At the DFT-r2SCAN level, NaBTeO5 (C2/c) shows a volume of 10.2 Å³ per atom.